Computed values

When Sr<sub>3</sub>PtAl<sub>2</sub>InSn<sub>2</sub> (space group Amm2, #38) is calculated with MACE-MPA-0 (machine-learned potential), the polycrystalline shear modulus in the Voigt-Reuss-Hill approximation is 24.83 GPa, the isotropic Young's modulus in the Voigt–Reuss–Hill (VRH) scheme is 63.51 GPa, the largest normal-mode wavenumber at the simulation cell's Brillouin-zone center is 247.6 cm^-1, the energy of mixing ΔE<sub>mix</sub> (reference states: Sr<sub>3</sub>PtIn<sub>3</sub>Sn<sub>2</sub> and Sr<sub>3</sub>PtAl<sub>3</sub>Sn<sub>2</sub>, both in space group P-62m) is -4.379 meV atom⁻¹, the ν<sub>VRH</sub> is 0.279 and the v<sub>L</sub> (polycrystal) is 3.676 km/s.

When Pt4Au5 (space group I4/mmm) is calculated with SevenNet-l3i5 (machine-learned potential), the polycrystalline shear modulus in the Voigt-Reuss-Hill approximation is 24.89 GPa, the isotropic Young's modulus in the Voigt–Reuss–Hill (VRH) scheme is 71.33 GPa, the elastic stiffness c11 is 212.3 GPa, the elastic stiffness c12 is 150.7 GPa, the elastic stiffness c13 is 170.0 GPa and the elastic stiffness c33 is 192.6 GPa.

We ran PET-OMat-S (machine-learned potential) on TaSi<sub>3</sub>Ge<sub>4</sub> (space group P-43m, #215) and found that its polycrystalline shear modulus in the Voigt-Reuss-Hill approximation is 27.07 GPa, its isotropic Young's modulus in the Voigt–Reuss–Hill (VRH) scheme is 71.75 GPa, its largest normal-mode wavenumber at the simulation cell's Brillouin-zone center is 354.0 cm^-1, its energy of mixing ΔE<sub>mix</sub> (reference states: SiGe and TaGe, both in space group F-43m) is 119.5 meV atom⁻¹, its ν<sub>VRH</sub> is 0.325 and its v<sub>L</sub> (polycrystal) is 4.590 km/s.

We ran PET-MAD-S 1.6 (machine-learned potential) on KIrS2 (space group P-3m1) and found that its polycrystalline shear modulus in the Voigt-Reuss-Hill approximation is 34.45 GPa, its isotropic Young's modulus in the Voigt–Reuss–Hill (VRH) scheme is 88.58 GPa, its elastic stiffness c11 is 135.1 GPa, its elastic stiffness c12 is 48.29 GPa, its elastic stiffness c13 is 39.94 GPa and its elastic stiffness c33 is 101.0 GPa.

When intermetallic Co<sub>2</sub>FeAl (space group I4/mmm, #139) is calculated with MACE-MPA-0 (machine-learned potential), the polycrystalline shear modulus in the Voigt-Reuss-Hill approximation is 99.89 GPa, the isotropic Young's modulus in the Voigt–Reuss–Hill (VRH) scheme is 260.0 GPa, the elastic stiffness c11 is 294.2 GPa, the elastic stiffness c12 is 180.3 GPa, the elastic stiffness c44 is 145.5 GPa and the ν<sub>VRH</sub> is 0.301.

When Nb<sub>2</sub>Mo<sub>2</sub>O<sub>11</sub> (niobium molybdenum oxide) (space group R-3m, #166) is calculated with rVV10, the polycrystalline shear modulus in the Voigt-Reuss-Hill approximation is 26.57 GPa, the isotropic Young's modulus in the Voigt–Reuss–Hill (VRH) scheme is 67.51 GPa, the elastic stiffness c11 is 145.2 GPa, the elastic stiffness c12 is 68.28 GPa and the elastic stiffness c13 is 28.46 GPa.

When Mn<sub>3</sub>V<sub>3</sub>Si<sub>2</sub> (manganese vanadium silicide) (space group Pn-3m, #224) is calculated with MACE-MPA-0 (machine-learned potential), the polycrystalline shear modulus in the Voigt-Reuss-Hill approximation is 36.54 GPa, the isotropic Young's modulus in the Voigt–Reuss–Hill (VRH) scheme is 102.5 GPa, the largest normal-mode wavenumber at the simulation cell's Brillouin-zone center is 330.8 cm^-1, the ν<sub>VRH</sub> is 0.402, the v<sub>L</sub> (polycrystal) is 5.811 km/s and the aggregate shear-wave velocity V<sub>S</sub> is 2.349 km/s.

We ran r2SCAN+rVV10 on CoSeBr (space group C2/m, #12) and found that its polycrystalline shear modulus in the Voigt-Reuss-Hill approximation is 20.99 GPa, its isotropic Young's modulus in the Voigt–Reuss–Hill (VRH) scheme is 53.05 GPa and its ν<sub>VRH</sub> is 0.263.

When Ni<sub>3</sub>Ge<sub>2</sub> (nickel germanide) (space group Pmma, #51) is calculated with MACE-MPA-0 (machine-learned potential), the polycrystalline shear modulus in the Voigt-Reuss-Hill approximation is 68.43 GPa, the isotropic Young's modulus in the Voigt–Reuss–Hill (VRH) scheme is 178.0 GPa, the ν<sub>VRH</sub> is 0.301, the v<sub>L</sub> (polycrystal) is 5.403 km/s, the aggregate shear-wave velocity V<sub>S</sub> is 2.884 km/s and the Debye temperature derived from elastic moduli is 408.2 K.

When intermetallic In<sub>9</sub>GaSnPb (space group Pmm2, #25) is calculated with PET-OMAD-S (machine-learned potential) (remark: doubtful: it relaxed to a cell whose proportions differ from the given one's by over 8%), the polycrystalline shear modulus in the Voigt-Reuss-Hill approximation is 5.14 GPa, the isotropic Young's modulus in the Voigt–Reuss–Hill (VRH) scheme is 14.83 GPa, the largest normal-mode wavenumber at the simulation cell's Brillouin-zone center is 111.5 cm^-1, the energy of mixing ΔE<sub>mix</sub> (reference states: In<sub>9</sub>GaSn<sub>2</sub> and In<sub>9</sub>GaPb<sub>2</sub>, both in space group Pmmm) is 0.093 meV atom⁻¹, the ν<sub>VRH</sub> is 0.442 and the v<sub>L</sub> (polycrystal) is 2.523 km/s.

We ran SevenNet-l3i5+D3(BJ) (machine-learned potential) on Mo<sub>5</sub>S<sub>7</sub>SeTe<sub>2</sub> (space group Cm, #8) and found that its polycrystalline shear modulus in the Voigt-Reuss-Hill approximation is 22.10 GPa, its isotropic Young's modulus in the Voigt–Reuss–Hill (VRH) scheme is 59.40 GPa and its ν<sub>VRH</sub> is 0.344.

When Ba<sub>3</sub>CaTe<sub>2</sub>Se<sub>2</sub> (space group Cmmm, #65) is calculated with PET-MAD-S 1.6 (machine-learned potential), the polycrystalline shear modulus in the Voigt-Reuss-Hill approximation is 22.15 GPa, the isotropic Young's modulus in the Voigt–Reuss–Hill (VRH) scheme is 55.09 GPa, the largest normal-mode wavenumber at the simulation cell's Brillouin-zone center is 191.1 cm^-1, the energy of mixing ΔE<sub>mix</sub> (reference states: Ba<sub>3</sub>CaSe<sub>4</sub> and Ba<sub>3</sub>CaTe<sub>4</sub>, both in space group Cmmm) is 47.59 meV atom⁻¹, the ν<sub>VRH</sub> is 0.244 and the v<sub>L</sub> (polycrystal) is 3.696 km/s.

We ran PET-MAD-S 1.6 (machine-learned potential) on Y6RuSb2 (space group P-62m) and found that its polycrystalline shear modulus in the Voigt-Reuss-Hill approximation is 33.01 GPa, its isotropic Young's modulus in the Voigt–Reuss–Hill (VRH) scheme is 83.37 GPa, its elastic stiffness c11 is 99.96 GPa, its elastic stiffness c12 is 42.50 GPa, its elastic stiffness c13 is 39.87 GPa and its elastic stiffness c33 is 85.07 GPa.

When CaCu<sub>3</sub>SiGe<sub>3</sub>O<sub>12</sub> (space group R-3, #148) is calculated with B3LYP, the polycrystalline shear modulus in the Voigt-Reuss-Hill approximation is 141.6 GPa, the isotropic Young's modulus in the Voigt–Reuss–Hill (VRH) scheme is 351.7 GPa, the maximum spin magnetic moment on a single atom is 0.724 μB, the energy of mixing ΔE<sub>mix</sub> (reference states: CaCu<sub>3</sub>Ge<sub>4</sub>O<sub>12</sub> and CaCu<sub>3</sub>Si<sub>4</sub>O<sub>12</sub>, both in space group Im-3) is 6.198 meV atom⁻¹, the ν<sub>VRH</sub> is 0.242 and the v<sub>L</sub> (polycrystal) is 8.375 km/s.

We ran MACE-MPA-0 (machine-learned potential) on Cs<sub>2</sub>MgSnS<sub>4</sub> (cesium magnesium tin sulfide) (space group I-42m, #121) and found that its polycrystalline shear modulus in the Voigt-Reuss-Hill approximation is 10.07 GPa, its isotropic Young's modulus in the Voigt–Reuss–Hill (VRH) scheme is 25.46 GPa, its elastic stiffness c11 is 32.48 GPa, its elastic stiffness c12 is 8.08 GPa, its elastic stiffness c13 is 2.79 GPa and its elastic stiffness c33 is 78.39 GPa.

We ran PET-OMat-S (machine-learned potential) on LaFeIrSi<sub>2</sub> (lanthanum iron iridium silicide) (space group I-4m2, #119) and found that its polycrystalline shear modulus in the Voigt-Reuss-Hill approximation is 80.88 GPa, its isotropic Young's modulus in the Voigt–Reuss–Hill (VRH) scheme is 199.4 GPa, its elastic stiffness c11 is 242.6 GPa, its elastic stiffness c12 is 96.58 GPa, its elastic stiffness c13 is 76.48 GPa and its elastic stiffness c33 is 162.9 GPa.

When La<sub>4</sub>SiAs<sub>2</sub>Se (space group P2/m, #10) is calculated with PET-OMat-S (machine-learned potential), the polycrystalline shear modulus in the Voigt-Reuss-Hill approximation is 32.45 GPa, the isotropic Young's modulus in the Voigt–Reuss–Hill (VRH) scheme is 82.85 GPa and the ν<sub>VRH</sub> is 0.277.

We ran PET-MAD-S 1.6 (machine-learned potential) on intermetallic ScZrZn<sub>2</sub> (space group Fm-3m, #225) and found that its polycrystalline shear modulus in the Voigt-Reuss-Hill approximation is 18.76 GPa, its isotropic Young's modulus in the Voigt–Reuss–Hill (VRH) scheme is 52.23 GPa, its elastic stiffness c11 is 86.29 GPa, its elastic stiffness c12 is 77.91 GPa, its elastic stiffness c44 is 44.44 GPa and its ν<sub>VRH</sub> is 0.392.

When delafossite AgInO2 (space group R-3m) is calculated with r²SCAN, the polycrystalline shear modulus in the Voigt-Reuss-Hill approximation is 31.68 GPa, the isotropic Young's modulus in the Voigt–Reuss–Hill (VRH) scheme is 87.74 GPa, the elastic stiffness c11 is 181.8 GPa, the elastic stiffness c12 is 75.59 GPa, the elastic stiffness c13 is 86.71 GPa and the elastic stiffness c33 is 324.5 GPa.

We ran GGA-PBEsol on Ca<sub>3</sub>SO<sub>5</sub> (space group Imm2, #44) and found that its polycrystalline shear modulus in the Voigt-Reuss-Hill approximation is 34.90 GPa, its isotropic Young's modulus in the Voigt–Reuss–Hill (VRH) scheme is 90.82 GPa, its largest normal-mode wavenumber at the simulation cell's Brillouin-zone center is 892.0 cm^-1, its ν<sub>VRH</sub> is 0.301, its v<sub>L</sub> (polycrystal) is 6.342 km/s and its aggregate shear-wave velocity V<sub>S</sub> is 3.382 km/s.

When Pd<sub>8</sub>Ga<sub>6</sub>SnGe (palladium gallium tin germanide) (space group R3, #146) is calculated with MACE-MPA-0 (machine-learned potential), the polycrystalline shear modulus in the Voigt-Reuss-Hill approximation is 43.50 GPa, the isotropic Young's modulus in the Voigt–Reuss–Hill (VRH) scheme is 115.2 GPa, the elastic stiffness c11 is 165.8 GPa, the elastic stiffness c12 is 79.35 GPa, the elastic stiffness c13 is 80.70 GPa and the elastic stiffness c33 is 168.4 GPa.

When intermetallic Hf<sub>6</sub>VZn<sub>5</sub> (space group Cmmm, #65) is calculated with r²SCAN (remark: doubtful), the polycrystalline shear modulus in the Voigt-Reuss-Hill approximation is 52.80 GPa, the isotropic Young's modulus in the Voigt–Reuss–Hill (VRH) scheme is 138.6 GPa, the ν<sub>VRH</sub> is 0.312, the v<sub>L</sub> (polycrystal) is 4.149 km/s, the aggregate shear-wave velocity V<sub>S</sub> is 2.168 km/s and the Debye temperature derived from elastic moduli is 276.3 K.

We ran MACE-MPA-0 (machine-learned potential) on KRbZrCl<sub>4</sub>Br<sub>2</sub> (space group I-4, #82) and found that its polycrystalline shear modulus in the Voigt-Reuss-Hill approximation is 2.85 GPa, its isotropic Young's modulus in the Voigt–Reuss–Hill (VRH) scheme is 7.28 GPa, its largest normal-mode wavenumber at the simulation cell's Brillouin-zone center is 284.2 cm^-1, its energy of mixing ΔE<sub>mix</sub> (reference states: Rb<sub>2</sub>ZrCl<sub>4</sub>Br<sub>2</sub> and K<sub>2</sub>ZrCl<sub>4</sub>Br<sub>2</sub>, both in space group I4/m) is 0.592 meV atom⁻¹, its ν<sub>VRH</sub> is 0.275 and its v<sub>L</sub> (polycrystal) is 1.811 km/s.

We ran MACE-MPA-0 (machine-learned potential) on NbNiSi<sub>2</sub> (niobium nickel silicide) (space group P4/nmm, #129) and found that its polycrystalline shear modulus in the Voigt-Reuss-Hill approximation is 101.4 GPa, its isotropic Young's modulus in the Voigt–Reuss–Hill (VRH) scheme is 254.9 GPa, its elastic stiffness c11 is 286.6 GPa, its elastic stiffness c12 is 162.4 GPa, its elastic stiffness c13 is 117.5 GPa and its elastic stiffness c33 is 231.6 GPa.